Calculated properties

Task: estimate the LAK on r2SCAN geometries result for an O atom (bonded to 2 Ga and 2 Zn; 3.24 Å from the defect) at an O vacancy (charge +2; the missing O was bonded to 1 In, 1 Ga and 2 Zn; nearest metals Ga at 2.0 Å, Zn at 2.1 Å, Zn at 2.6 Å, In at 2.7 Å and Zn at 3.2 Å) in amorphous In-Ga-Zn-O (In:Ga:Zn = 1:1:4) (remark: such values missed their lab check; a learned potential made the glass; includes a lasting rearrangement of the glass).
Answer: NQCC C_Q for ¹⁷O 2.75 MHz

Q: What does HSE06 (partly with r2SCAN force constants) + T-matrix and Boltzmann transport give for the point defect C_Ga in zinc-blende gallium monophosphide (space group F-43m) (off-centre C configuration, q = -1, n_def = 1 × 10^20 cm^-3, phonon–electron scattering omitted) (remark: the same calculation in r2SCAN missed its lab check on dopants that give free carriers; the defect's scattering is probably a little low; from a small supercell, whose images affect the defect strongly)?
A: The average phonon-defect relaxation rate 1/τ at 0.5 THz, force-constant change only is 0.014 ns⁻¹, the average phonon-defect relaxation rate 1/τ at 1 THz, force-constant change only is 0.29 ns⁻¹, the average phonon-defect relaxation rate 1/τ at 1.5 THz, force-constant change only is 2.4 ns⁻¹, the average phonon-defect relaxation rate 1/τ at 2 THz, force-constant change only is 18 ns⁻¹ and the average phonon-defect relaxation rate 1/τ at 3 THz, force-constant change only is 55 ns⁻¹.

Q: What does ωB97M-V/SMD//B3LYP-D4 give for the aqueous cleavage of the Si-O bond of SiF3-OSiH3 (a cluster model of SiO2) by water (helped by F⁻) (3 further explicit waters, etchant at 1 mol/L, associative path) (remark: this method missed its lab check; in ωB97M-V/SMD it lies below a neighboring minimum, so is no barrier from that side)?
A: The G(TS3, 2 H transfers) − ΣG(isolated reactants) at 25 °C is -0.4 kJ mol⁻¹ and the TS5 Gibbs energy minus the sum of the isolated reactant Gibbs energies (3 H transfers, T = 25 °C) is 21.9 kJ mol⁻¹.

Task: estimate the ωB97M-V//ωB97X-D3(BJ) result for gaseous NiF(dmap)⁻ (anion of: (1-dimethylamino-2-propoxo)fluoronickel).
Answer: multiplicity of the most stable spin state 2

Task: estimate the HSE06+rVV10 on r2SCAN+rVV10 geometries result for Cr single atom on pristine 1T-phase HfSe2 monolayer, free-standing (adsorbed state, 48-atom supercell of the sheet).
Answer: E_HOMO vs. vacuum level on the side with the atom -4.85 eV and lowest unoccupied eigenvalue aligned to the electrostatic vacuum potential on the atom's side -4.60 eV

Q: What does HSE06 on r2SCAN geometries give for a Ga atom (bonded to 4 O; to 5 O without the defect; 2.46 Å from the defect) at an O vacancy holding two H (charge +2; as one H on metal and a hydroxyl; the missing O was bonded to 1 In and 2 Ga; nearest metals Ga at 2.0 Å, In at 2.0 Å, Ga at 2.5 Å, Zn at 3.5 Å and Ga at 3.5 Å) in amorphous In-Ga-Zn-O (In:Ga:Zn = 2:3:1) (remark: such values missed their lab check; a learned potential made the glass)?
A: The quadrupole interaction constant C_Q of the ⁷¹Ga nucleus is 12.6 MHz.

Q: What does optB88-vdW//rev-vdW-DF2 give for formation of cyclo[CH(O)CH2CHCHCHCH]* and H* from cyclo[CH(O)CH2CH2CHCHCH]* on the Mo(110) facet (remark: the same calculation in rev-vdW-DF2 missed its lab check)?
A: The forward activation barrier from the adsorbed reactant is 0.26 eV.

Task: estimate the HSE06 hybrid DFT result for the point defect Pd_Al in 2H-aluminium nitride (most stable configuration of each charge state) (remark: not checked against measurements).
Answer: P_min (q = 0), lowest principal value of the elastic dipole tensor Pij (P > 0 for expansion) 8.9 eV, middle principal value of the elastic dipole tensor Pij at q = 0 (positive = expands the crystal) 8.9 eV and P1 in the 0 charge state (elastic dipole principal values ordered P1 ≥ P2 ≥ P3, positive for dilatation of the crystal) 9.7 eV

Task: estimate the LAK on r2SCAN geometries result for Ge-substituted InGaZnO4 (R3m, 11.1% of the In sublattice, 1.4×10²¹ cm⁻³) (crystalline, Ga and Zn in distinct layers, ordered neutral dopants, lattice constants fixed at pristine r2SCAN values, SOC neglected) (remark: not checked against measurements).
Answer: band velocity at the Fermi surface normalized to the undoped band's (corrected for the dopant array's band folding) 0.99, band-unfolding weight on the Fermi surface 96 %, Ge character of the band at the Fermi surface 3.9 % and percentage contribution of the replaced atom to the undoped band at the Fermi level 2.9 %

Task: estimate the rev-vdW-DF2 result for CH3CHC/TiSi(210) (Si termination, lattice parameters b < c < a).
Answer: net Bader charge of the adsorbate -1.26 e, work function change upon adsorption at one adsorbate per 0.97 nm² -0.34 eV and top harmonic vibrational frequency of the adsorbed species 3013 cm-1

Task: estimate the r2SCAN meta-GGA result for a Si dangling bond back-bonded to three N atoms near the interface of Si3N4 on the polar faces of Al0.25Ga0.75N (5.1 Å into the amorphous Si3N4 from interface 2, the N face, (000-1), of Al0.25Ga0.75N against Si3N4, total charge 0, reaction: Si-H + HF → Si-F + H2) (remark: one path at one site in one model; not checked against measurements).
Answer: initial-state energy EIS referenced to the isolated neutral passivated dangling bond and HF(g) 0.03 eV, ΔETS relative to a lone neutral passivated DB and HF gas 1.71 eV, final-state energy EFS measured from the neutral passivated site and gas-phase HF at infinite separation 1.00 eV and reaction energy at infinite separation of reactants and products -1.33 eV

Task: estimate the harmonic transition-state theory on RPBE//rev-vdW-DF2 result for *SiI2N(C(CH3)(NCH3))(CH3) dissociation to *Me-amd + *SiI2 on the Si termination of RhSi(011) (MnP-type cell with b < a < c) (Me-amd: N,N'-dimethylacetamidinate).
Answer: log10(k1/s⁻¹), forward step, T = 200 °C 6.8, log10(k1/s⁻¹), forward step, T = 300 °C 7.8, log10(k1/s⁻¹), forward step, T = 400 °C 8.5 and 300 °C reverse rate constant per site at unit coverages, log10(k/s⁻¹) 1.7